Within DFT (LDA), a (100)-oriented Li2BaSiTe4 surface [I-42m] (film 11.2 angstroms in thickness) is found to have an electron affinity of 4.40 eV.
The (001) surface of Cu2InSn intermetallic [Pmmn] (film 21.3 angstroms in thickness) was studied in DFT-PBEsol, where its density of states within about 0.2 eV of the Fermi level equals 0.376 states/eV per atom.
HfZr2PtTe8 [P3m1] was studied in rVV10, where its density of states within about 0.4 eV of the Fermi level equals 0.323 states/eV per atom.
Within mBEEF, the (010) surface of Nb5Cr intermetallic [Cmmm] (film 13.4 angstroms in thickness) is found to have a work function of 4.52 eV.
A neutral La vacancy (next to 3 As, 1 Bi and 2 Sb) in La4As2SbBi [P2/m] (32-atom cell, from the pure elements) was studied in DFT-PBEsol, where its defect formation energy equals 5.04 eV.
Within DFT-PBEsol, Pb substituting for Ge (site 2 of 3) in LaYRh2Ge4 [C2/m] (1 in 16) is found to have a substitution energy of 1.24 eV.
chalcopyrite CdSiAs2 [I-42d] was studied in DFT-HSE06, where its computed band gap equals 1.48 eV. In experiments on CdSiAs2 (I-42d), the band gap is 1.55 eV (chalcopyrite, 298 K, direct).
Within sX-LDA, an antimony substitutional on zirconium (Sb(Zr)) in reidite (zirconium(IV) silicate) [I4_1/a] (substitution level 1/4) is found to have a computed widest gap near the Fermi level of 2.440 eV, a computed gap between filled and empty levels of 0.333 eV, a net spin moment of the cell of 0.997 μB and a largest spin moment on one atom of 0.389 μB. Measurements on undoped ZrSiO4 (phase not stated) find a band gap of 6.5 eV.
Within DFT-PBEsol, the (110) surface of CoAu5 intermetallic [P4/mmm] (film 8.1 angstroms in thickness) is found to have a work function of 5.18 eV.
NbW2 intermetallic [P-3m1] was studied in MACE-MPA-0 (machine-learned potential), where its volume equals 16.7 Å³/atom.
Within vdW-DF-cx, a (100)-oriented Pd2AsTe surface [P2_1/c] (film 8.1 angstroms in thickness) is found to have a density of states within about 0.2 eV of the Fermi level of 0.434 states/eV per atom.
Within DFT-r2SCAN, the (010) surface of Al2Ge2O7 [P21/c] (14.4 Å film) is found to have an electron affinity of 4.38 eV.